Computed values

[r2SCAN+rVV10 with HSE06 band edges] monoclinic ScNbO4(010)/rhombohedral InGaZnO4(11-20) interface: valence band offset ΔE_v (positive if lower in InGaZnO4) = -0.374 eV, conduction band offset ΔE_c (positive if lower in InGaZnO4) = 1.78 eV